First-principles data

compound & symmetry & system & functional & result \\
\hline
MgHfTiO5 & C2/m & Zr substituting for Hf, 1 in 6 & PBEsol & lattice parameter along the a axis 10.01 angstrom; cell length b 3.848 angstrom; c-axis lattice parameter 10.16 angstrom; ⟨dNN⟩ (dopant site, 6-fold coordination) 2.085 angstrom; volume change per atom 0.202 % \\
Ni5AgIn6 & #47 & Cd_In (next to 2 Ag and 4 Ni), with 16.7% cadmium & PBE & lattice parameter along the a axis 4.421 angstrom; cell length b 5.481 angstrom; c-axis lattice parameter 9.187 angstrom; ⟨dNN⟩ (dopant site, 6-fold coordination) 2.734 angstrom; volume change per atom 0.028 % \\
TaNbO5 & #6 & - & LDA & lattice parameter along the a axis 3.817 angstrom; cell length b 3.835 angstrom; c-axis lattice parameter 6.745 angstrom \\
Nb5Se2S2 & C2/m & - & PBEsol & lattice parameter along the a axis 13.59 angstrom; cell length b 3.345 angstrom; c-axis lattice parameter 9.467 angstrom; mass density 7.251 g/cm3; ⟨dNN⟩ 2.526 angstrom; conventional-cell β 133.0 deg \\
Ba2ZrNbO6 & #123 & - & PBE & lattice parameter along the a axis 5.911 angstrom; c-axis lattice parameter 4.177 angstrom; mass density 6.312 g/cm3; ⟨dNN⟩ 2.241 angstrom; avg. distance from Nb to its 6 NNs 2.061 angstrom \\
HfTaNbC3 & #44 & - & PBEsol & lattice parameter along the a axis 3.176 angstrom; cell length b 4.495 angstrom; c-axis lattice parameter 9.531 angstrom; mass density 11.92 g/cm3; ⟨dNN⟩ 2.235 angstrom; shortest interatomic distance 2.226 angstrom \\
NaCrO2 & #12 & Sr_Na, 1 in every 8 substituted & PBE & lattice parameter along the a axis 5.200 angstrom; cell length b 3.063 angstrom; c-axis lattice parameter 5.695 angstrom; ⟨dNN⟩ (dopant site, 6-fold coordination) 2.430 angstrom; volume change per atom 3.524 % \\
ordered Al0.5In0.5 & #166 & Si_In, 1 in every 16 substituted & PBE & lattice parameter along the a axis 3.151 angstrom; ⟨dNN⟩ (dopant site, 12-fold coordination) 3.040 angstrom; volume change per atom -1.754 % \\